Computed values

Q: What does r2SCAN + spin-orbit coupling give for tetragonal Hg3CdS4 (I-42m) (remark: The undoped crystal's own electrons and holes change the coefficient by 10 μV/K or more up to 10¹⁸ per cm³ at 300 K, up to 10¹⁹ at 600 K and up to 10²⁰ at 900 K, and the second set's often at heavier doping and lower temperature too. Those values, of which some even have their sign reversed, hang on the gap, and on giving electrons and holes the same relaxation time. r2SCAN usually makes a gap too narrow. HSE06 gives these bands a gap of 0.82 eV)?
A: The undoped conductivity σ along lattice vector a divided by scattering time τ at 300 K is 0.035 ×10¹⁸ per Ω m s, the undoped conductivity σ along lattice vector a divided by scattering time τ at 600 K is 0.50 ×10¹⁸ per Ω m s, the undoped conductivity σ along lattice vector a divided by scattering time τ at 900 K is 1.5 ×10¹⁸ per Ω m s, the intrinsic c-axis conductivity normalised by the relaxation time τ at 300 K is 0.034 ×10¹⁸ per Ω m s, the intrinsic c-axis conductivity normalised by the relaxation time τ at 600 K is 0.50 ×10¹⁸ per Ω m s and the intrinsic c-axis conductivity normalised by the relaxation time τ at 900 K is 1.4 ×10¹⁸ per Ω m s.

Q: What does r2SCAN + spin-orbit coupling give for half-Heusler HfRhSb (F-43m) (remark: The undoped crystal's own electrons and holes change the coefficient by 10 μV/K or more up to 10¹⁸ per cm³ at 900 K, and the second set's often at heavier doping and lower temperature too. Those values hang on the gap, and on giving electrons and holes the same relaxation time. HSE06 gives these bands a gap of 1.44 eV)?
A: The intrinsic electrical conductivity divided by the relaxation time at 600 K is 0.00013 ×10¹⁸ per Ω m s and the intrinsic electrical conductivity divided by the relaxation time at 900 K is 0.012 ×10¹⁸ per Ω m s.

Q: What does HSE06 + spin-orbit coupling give for scheelite-type silver periodate?
A: The undoped conductivity σ along lattice vector a divided by scattering time τ at 900 K is 0.00081 ×10¹⁸ per Ω m s and the intrinsic c-axis conductivity normalised by the relaxation time τ at 900 K is 0.00073 ×10¹⁸ per Ω m s.

Task: estimate the HSE06 + spin-orbit coupling result for monoclinic AuSbO3 (C2/m).
Answer: intrinsic electrical conductivity divided by the relaxation time at 300 K 0.00024 ×10¹⁸ per Ω m s, intrinsic electrical conductivity divided by the relaxation time at 600 K 0.048 ×10¹⁸ per Ω m s and intrinsic electrical conductivity divided by the relaxation time at 900 K 0.36 ×10¹⁸ per Ω m s

Task: estimate the HSE06 + spin-orbit coupling result for monoclinic BaAs2 (Pc).
Answer: intrinsic electrical conductivity divided by the relaxation time at 600 K 0.0026 ×10¹⁸ per Ω m s and intrinsic electrical conductivity divided by the relaxation time at 900 K 0.061 ×10¹⁸ per Ω m s

Task: estimate the HSE06 + spin-orbit coupling result for Y2Se3 (Fddd).
Answer: undoped conductivity σ along lattice vector a divided by scattering time τ at 900 K 5e-05 ×10¹⁸ per Ω m s, relaxation-time-normalized electrical conductivity of the undoped crystal parallel to the b axis at 900 K 5.4e-05 ×10¹⁸ per Ω m s and intrinsic c-axis conductivity normalised by the relaxation time τ at 900 K 4.6e-05 ×10¹⁸ per Ω m s

Task: estimate the r2SCAN + spin-orbit coupling result for trigonal CaCd2As2 (P-3m1) (remark: The undoped crystal's own electrons and holes change the coefficient by 10 μV/K or more up to 10¹⁸ per cm³ at 900 K, and the second set's often at heavier doping and lower temperature too. Those values hang on the gap, and on giving electrons and holes the same relaxation time. r2SCAN usually makes a gap too narrow. HSE06 gives these bands a gap of 0.87 eV).
Answer: intrinsic electrical conductivity divided by the relaxation time at 600 K 0.0035 ×10¹⁸ per Ω m s and intrinsic electrical conductivity divided by the relaxation time at 900 K 0.064 ×10¹⁸ per Ω m s

Q: What does r2SCAN + spin-orbit coupling give for orthorhombic hafnium pentatelluride (Cmcm) (remark: The undoped crystal's own electrons and holes change the coefficient by 10 μV/K or more up to 10¹⁹ per cm³ at 300 K, up to 10²⁰ at 600 K and up to 10²⁰ at 900 K, and the second set's often at heavier doping and lower temperature too. Those values, of which some even have their sign reversed, hang on the gap, and on giving electrons and holes the same relaxation time. r2SCAN can close a real gap. HSE06 gives these bands a gap of 0.06 eV)?
A: The undoped conductivity σ along lattice vector a divided by scattering time τ at 300 K is 4.5 ×10¹⁸ per Ω m s, the undoped conductivity σ along lattice vector a divided by scattering time τ at 600 K is 16 ×10¹⁸ per Ω m s, the undoped conductivity σ along lattice vector a divided by scattering time τ at 900 K is 33 ×10¹⁸ per Ω m s, the relaxation-time-normalized electrical conductivity of the undoped crystal parallel to the b axis at 300 K is 0.089 ×10¹⁸ per Ω m s, the relaxation-time-normalized electrical conductivity of the undoped crystal parallel to the b axis at 600 K is 0.33 ×10¹⁸ per Ω m s and the relaxation-time-normalized electrical conductivity of the undoped crystal parallel to the b axis at 900 K is 0.68 ×10¹⁸ per Ω m s.

Q: What does r2SCAN + spin-orbit coupling give for hexagonal NdAgPb (P6_3mc) (remark: The undoped crystal's own electrons and holes change the coefficient by 10 μV/K or more up to 10²⁰ per cm³ at 300 K, up to 10²⁰ at 600 K and up to 10²⁰ at 900 K, and the second set's often at heavier doping and lower temperature too. Those values, of which some even have their sign reversed, hang on the overlap, and on giving electrons and holes the same relaxation time. r2SCAN can close a real gap. In the DFT code and without spin-orbit coupling, HSE06 gives these bands no gap)?
A: The undoped conductivity σ along lattice vector a divided by scattering time τ at 300 K is 55 ×10¹⁸ per Ω m s, the undoped conductivity σ along lattice vector a divided by scattering time τ at 600 K is 55 ×10¹⁸ per Ω m s, the undoped conductivity σ along lattice vector a divided by scattering time τ at 900 K is 56 ×10¹⁸ per Ω m s, the intrinsic c-axis conductivity normalised by the relaxation time τ at 300 K is 21 ×10¹⁸ per Ω m s, the intrinsic c-axis conductivity normalised by the relaxation time τ at 600 K is 23 ×10¹⁸ per Ω m s and the intrinsic c-axis conductivity normalised by the relaxation time τ at 900 K is 27 ×10¹⁸ per Ω m s.

Task: estimate the r2SCAN + spin-orbit coupling result for hexagonal WMoS4 (P-6m2) (remark: The undoped crystal's own electrons and holes change the coefficient by 10 μV/K or more up to 10¹⁸ per cm³ at 900 K, and the second set's often at heavier doping and lower temperature too. Those values hang on the gap, and on giving electrons and holes the same relaxation time. r2SCAN usually makes a gap too narrow. HSE06 gives these bands a gap of 1.34 eV).
Answer: intrinsic electrical conductivity divided by the relaxation time at 600 K 0.00059 ×10¹⁸ per Ω m s and intrinsic electrical conductivity divided by the relaxation time at 900 K 0.025 ×10¹⁸ per Ω m s

Q: What does r2SCAN + spin-orbit coupling give for orthorhombic Ag2CdGeS4 (Pna2_1) (remark: The undoped crystal's own electrons and holes change the coefficient by 10 μV/K or more up to 10¹⁸ per cm³ at 900 K, and the second set's often at heavier doping and lower temperature too. Those values hang on the gap, and on giving electrons and holes the same relaxation time. r2SCAN usually makes a gap too narrow. HSE06 gives these bands a gap of 2.00 eV)?
A: The intrinsic electrical conductivity divided by the relaxation time at 900 K is 0.0027 ×10¹⁸ per Ω m s.

Q: What does r2SCAN + spin-orbit coupling give for TlBS3 (P21/c)?
A: The intrinsic electrical conductivity divided by the relaxation time at 900 K is 7.8e-05 ×10¹⁸ per Ω m s.

Task: estimate the HSE06 + spin-orbit coupling result for monoclinic Ag2HgSiTe3Se (Cm).
Answer: ratio of electrical conductivity to relaxation time along the highest-conductivity axis at 600 K without doping 0.0015 ×10¹⁸ per Ω m s, ratio of electrical conductivity to relaxation time along the highest-conductivity axis at 900 K without doping 0.048 ×10¹⁸ per Ω m s, undoped σ/τ along the second-best conducting axis at 600 K 0.00073 ×10¹⁸ per Ω m s, undoped σ/τ along the second-best conducting axis at 900 K 0.022 ×10¹⁸ per Ω m s, smallest principal value of intrinsic σ/τ at 600 K 0.00054 ×10¹⁸ per Ω m s and smallest principal value of intrinsic σ/τ at 900 K 0.018 ×10¹⁸ per Ω m s

Q: What does HSE06 + spin-orbit coupling give for monoclinic tin sesquisulfide (P2_1/m)?
A: The intrinsic electrical conductivity divided by the relaxation time at 600 K is 0.00072 ×10¹⁸ per Ω m s and the intrinsic electrical conductivity divided by the relaxation time at 900 K is 0.030 ×10¹⁸ per Ω m s.

Task: estimate the r2SCAN + spin-orbit coupling result for monoclinic SrAg2GeSe2S2 (C2) (remark: The undoped crystal's own electrons and holes change the coefficient by 10 μV/K or more up to 10¹⁸ per cm³ at 900 K, and the second set's often at heavier doping and lower temperature too. Those values hang on the gap, and on giving electrons and holes the same relaxation time. r2SCAN usually makes a gap too narrow. HSE06 gives these bands a gap of 1.09 eV).
Answer: ratio of electrical conductivity to relaxation time along the highest-conductivity axis at 300 K without doping 1.2e-05 ×10¹⁸ per Ω m s, ratio of electrical conductivity to relaxation time along the highest-conductivity axis at 600 K without doping 0.011 ×10¹⁸ per Ω m s, ratio of electrical conductivity to relaxation time along the highest-conductivity axis at 900 K without doping 0.15 ×10¹⁸ per Ω m s, undoped σ/τ along the second-best conducting axis at 300 K 9.6e-06 ×10¹⁸ per Ω m s, undoped σ/τ along the second-best conducting axis at 600 K 0.0094 ×10¹⁸ per Ω m s and undoped σ/τ along the second-best conducting axis at 900 K 0.12 ×10¹⁸ per Ω m s

Task: estimate the r2SCAN + spin-orbit coupling result for orthorhombic BaTeS2 (Imm2) (remark: The undoped crystal's own electrons and holes change the coefficient by 10 μV/K or more up to 10¹⁸ per cm³ at 900 K, and the second set's often at heavier doping and lower temperature too. Those values hang on the gap, and on giving electrons and holes the same relaxation time. r2SCAN usually makes a gap too narrow. HSE06 gives these bands a gap of 1.64 eV).
Answer: intrinsic electrical conductivity divided by the relaxation time at 600 K 0.00015 ×10¹⁸ per Ω m s and intrinsic electrical conductivity divided by the relaxation time at 900 K 0.0090 ×10¹⁸ per Ω m s

Task: estimate the r2SCAN + spin-orbit coupling result for rhombohedral niobium(III) oxide (R-3) (remark: The undoped crystal's own electrons and holes change the coefficient by 10 μV/K or more up to 10¹⁸ per cm³ at 300 K, up to 10²⁰ at 600 K and up to 10²⁰ at 900 K, and the second set's often at heavier doping and lower temperature too. Those values hang on the gap, and on giving electrons and holes the same relaxation time. r2SCAN usually makes a gap too narrow. HSE06 gives these bands a gap of 0.49 eV).
Answer: undoped conductivity σ along lattice vector a divided by scattering time τ at 300 K 0.062 ×10¹⁸ per Ω m s, undoped conductivity σ along lattice vector a divided by scattering time τ at 600 K 1.3 ×10¹⁸ per Ω m s, undoped conductivity σ along lattice vector a divided by scattering time τ at 900 K 3.7 ×10¹⁸ per Ω m s, intrinsic c-axis conductivity normalised by the relaxation time τ at 300 K 0.042 ×10¹⁸ per Ω m s, intrinsic c-axis conductivity normalised by the relaxation time τ at 600 K 0.86 ×10¹⁸ per Ω m s and intrinsic c-axis conductivity normalised by the relaxation time τ at 900 K 2.5 ×10¹⁸ per Ω m s

Task: estimate the r2SCAN + spin-orbit coupling result for monoclinic Hf3Pd4As4 (Pm) (remark: The undoped crystal's own electrons and holes change the coefficient by 10 μV/K or more up to 10²⁰ per cm³ at 300 K, up to 10²⁰ at 600 K and up to 10²¹ at 900 K, and the second set's often at heavier doping and lower temperature too. Those values, of which some even have their sign reversed, hang on the overlap, and on giving electrons and holes the same relaxation time. r2SCAN can close a real gap. HSE06 gives these bands no gap).
Answer: intrinsic electrical conductivity divided by the relaxation time at 300 K 15 ×10¹⁸ per Ω m s, intrinsic electrical conductivity divided by the relaxation time at 600 K 18 ×10¹⁸ per Ω m s and intrinsic electrical conductivity divided by the relaxation time at 900 K 21 ×10¹⁸ per Ω m s

Q: What does r2SCAN + spin-orbit coupling give for orthorhombic SbSe (Imm2) (remark: The undoped crystal's own electrons and holes change the coefficient by 10 μV/K or more up to 10²⁰ per cm³ at 300 K, up to 10²⁰ at 600 K and up to 10²⁰ at 900 K, and the second set's often at heavier doping and lower temperature too. Those values, of which some even have their sign reversed, hang on the overlap, and on giving electrons and holes the same relaxation time. r2SCAN can close a real gap. HSE06 gives these bands a gap of 0.02 eV)?
A: The intrinsic c-axis conductivity normalised by the relaxation time τ at 300 K is 5.7 ×10¹⁸ per Ω m s, the intrinsic c-axis conductivity normalised by the relaxation time τ at 600 K is 12 ×10¹⁸ per Ω m s and the intrinsic c-axis conductivity normalised by the relaxation time τ at 900 K is 21 ×10¹⁸ per Ω m s.

Task: estimate the r2SCAN + spin-orbit coupling result for monoclinic CuCd2GaS4 (Cm) (remark: The undoped crystal's own electrons and holes change the coefficient by 10 μV/K or more up to 10¹⁸ per cm³ at 300 K, up to 10¹⁹ at 600 K and up to 10²⁰ at 900 K, and the second set's often at heavier doping and lower temperature too. Those values, of which some even have their sign reversed, hang on the gap, and on giving electrons and holes the same relaxation time. r2SCAN usually makes a gap too narrow. HSE06 gives these bands a gap of 1.13 eV).
Answer: intrinsic electrical conductivity divided by the relaxation time at 300 K 0.012 ×10¹⁸ per Ω m s, intrinsic electrical conductivity divided by the relaxation time at 600 K 0.40 ×10¹⁸ per Ω m s and intrinsic electrical conductivity divided by the relaxation time at 900 K 1.5 ×10¹⁸ per Ω m s

Task: estimate the HSE06 + spin-orbit coupling result for BiInS2 (C2/c).
Answer: intrinsic electrical conductivity divided by the relaxation time at 300 K 260 ×10¹⁸ per Ω m s, intrinsic electrical conductivity divided by the relaxation time at 600 K 260 ×10¹⁸ per Ω m s and intrinsic electrical conductivity divided by the relaxation time at 900 K 260 ×10¹⁸ per Ω m s

Task: estimate the HSE06 + spin-orbit coupling result for monoclinic LaAs2P3 (P2_1/m).
Answer: smallest principal value of intrinsic σ/τ at 300 K 0.14 ×10¹⁸ per Ω m s, smallest principal value of intrinsic σ/τ at 600 K 0.91 ×10¹⁸ per Ω m s and smallest principal value of intrinsic σ/τ at 900 K 2.1 ×10¹⁸ per Ω m s

Q: What does HSE06 + spin-orbit coupling give for rhombohedral ScSb3Te6 (R-3m)?
A: The intrinsic electrical conductivity divided by the relaxation time at 600 K is 0.0021 ×10¹⁸ per Ω m s and the intrinsic electrical conductivity divided by the relaxation time at 900 K is 0.064 ×10¹⁸ per Ω m s.

Task: estimate the HSE06 + spin-orbit coupling result for monoclinic CaAuScSe3 (P2_1/m).
Answer: ratio of electrical conductivity to relaxation time along the highest-conductivity axis at 300 K without doping 0.084 ×10¹⁸ per Ω m s, ratio of electrical conductivity to relaxation time along the highest-conductivity axis at 600 K without doping 1.2 ×10¹⁸ per Ω m s, ratio of electrical conductivity to relaxation time along the highest-conductivity axis at 900 K without doping 3.5 ×10¹⁸ per Ω m s, undoped σ/τ along the second-best conducting axis at 300 K 0.033 ×10¹⁸ per Ω m s, undoped σ/τ along the second-best conducting axis at 600 K 0.58 ×10¹⁸ per Ω m s and undoped σ/τ along the second-best conducting axis at 900 K 1.9 ×10¹⁸ per Ω m s